DFT results

* Ga3AlP4 [P-43m], Bi on Al's site, an ordered alloy, with the pure elements as reservoirs: rev-vdW-DF2 with HSE06 band edges (remark: not checked against measurements) E_form (EF at midgap) 3.48 eV, favoured charge state with the Fermi energy at the middle of the band gap 0.00 e
* Mg3CdTe4 [P-43m], Hf on Mg's site, an ordered alloy, with the pure elements as reservoirs: rev-vdW-DF2 with HSE06 band edges (remark: not checked against measurements) E_form (EF at midgap) 1.93 eV, favoured charge state with the Fermi energy at the middle of the band gap 2 e
* ordered ZnSe0.25S0.75 [No. 215], Li at the Zn position (LiZn), ordered alloy, elemental reference states for all atomic chemical potentials: rev-vdW-DF2 with HSE06 band edges (remark: not checked against measurements) E_form (EF at midgap) -0.51 eV, favoured charge state with the Fermi energy at the middle of the band gap -1 e
* ordered Mg0.25Zn0.75Se [No. 215], In at the Mg position (InMg), ordered alloy, elemental reference states for all atomic chemical potentials: hybrid DFT (HSE06) (remark: not checked against measurements) E_form (EF at midgap) 1.37 eV, favoured charge state with the Fermi energy at the middle of the band gap 1 e, charge-state +1 formation energy (EF at the VB maximum) 0.05 eV
* stibnite antimony sulfide [No. 62], Be at the Sb position (BeSb), 4c site, 6 sulfur neighbours, average distance 2.84 Å, chemical potentials fixed at the pure-element values: rev-vdW-DF2 with HSE06 band edges (remark: not checked against measurements) E_form (EF at midgap) -0.61 eV, favoured charge state with the Fermi energy at the middle of the band gap -1 e
* ordered GeSe0.75S0.25 [No. 2], interstitial Co atom (Co_i), ordered alloy, elemental reference states for all atomic chemical potentials: rev-vdW-DF2 with HSE06 band edges (remark: a lower state may be missing; not checked against measurements) E_form (EF at midgap) 0.78 eV, favoured charge state with the Fermi energy at the middle of the band gap -1 e
* wurtzite BeO [P63mc], Gd on Be's site, with the pure elements as reservoirs: hybrid DFT (HSE06) (remark: the guest's 4f shell is frozen; not checked against measurements) E_form (EF at midgap) 4.46 eV, favoured charge state with the Fermi energy at the middle of the band gap 1 e, charge-state +1 formation energy (EF at the VB maximum) -0.33 eV, charge-state 0 formation energy (EF at the VB maximum) 7.27 eV, charge-state -1 formation energy (EF at the VB maximum) 15.43 eV, charge-state -2 formation energy (EF at the VB maximum) 23.92 eV
* ordered In0.25Al0.75P [No. 215], Si at the Al position (SiAl), ordered alloy, elemental reference states for all atomic chemical potentials: hybrid DFT (HSE06) (remark: not checked against measurements) E_form (EF at midgap) 1.23 eV, favoured charge state with the Fermi energy at the middle of the band gap 1 e, charge-state +1 formation energy (EF at the VB maximum) 0.03 eV
* ordered GeSe0.25S0.75 [No. 2], interstitial Pd atom (Pd_i), ordered alloy, elemental reference states for all atomic chemical potentials: hybrid DFT (HSE06) (remark: a lower state may be missing; a hybrid suits this metal reservoir poorly; not checked against measurements) E_form (EF at midgap) 0.19 eV, favoured charge state with the Fermi energy at the middle of the band gap 0.00 e, charge-state +2 formation energy (EF at the VB maximum) -0.46 eV, charge-state +1 formation energy (EF at the VB maximum) -0.17 eV, charge-state 0 formation energy (EF at the VB maximum) 0.19 eV
* 1T-hafnium disulfide, interstitial Ru atom (Ru_i), μi = μi(pure element) for every species: rev-vdW-DF2 with HSE06 band edges (remark: a lower state may be missing; not checked against measurements) E_form (EF at midgap) 0.30 eV, favoured charge state with the Fermi energy at the middle of the band gap 2 e
* zircon-type ZrSiO4, Cd at the Si position (CdSi), μi = μi(pure element) for every species: r2SCAN with HSE06 band edges (remark: not converged with the cell's size; not checked against measurements) E_form (EF at midgap) 8.98 eV, favoured charge state with the Fermi energy at the middle of the band gap -2 e
* wurtzite InN [P63mc], interstitial K, with the pure elements as reservoirs: r2SCAN with HSE06 band edges (remark: an unsure finite-size correction; a lower state may be missing; not checked against measurements) E_form (EF at midgap) 2.79 eV, favoured charge state with the Fermi energy at the middle of the band gap 1 e
* ordered Mg0.125Zn0.875Se [No. 216], O at the Se position (OSe), ordered alloy, 16e site, 3 Zn + 1 Mg neighbours at a mean 2.47 Å, pure elements as reservoirs: r2SCAN with HSE06 band edges (remark: not checked against measurements) E_form (EF at midgap) -0.98 eV, favoured charge state with the Fermi energy at the middle of the band gap 0.00 e
* ordered Ga0.875Al0.125As [No. 216], Gd at the Al position (GdAl), ordered alloy, elemental reference states for all atomic chemical potentials: hybrid DFT (HSE06) (remark: the guest's 4f shell is frozen; not checked against measurements) E_form (EF at midgap) 0.22 eV, favoured charge state with the Fermi energy at the middle of the band gap 0.00 e, charge-state 0 formation energy (EF at the VB maximum) 0.22 eV
* rocksalt lead(II) sulfide, interstitial W atom (W_i), μi = μi(pure element) for every species: r2SCAN+rVV10 with HSE06 band edges (remark: a lower state may be missing; not checked against measurements) E_form (EF at midgap) 3.40 eV, favoured charge state with the Fermi energy at the middle of the band gap 4 e
* 3C-gallium phosphide, Ce at the Ga position (CeGa), μi = μi(pure element) for every species: r2SCAN with HSE06 band edges (remark: not checked against measurements) E_form (EF at midgap) 0.58 eV, favoured charge state with the Fermi energy at the middle of the band gap 0.00 e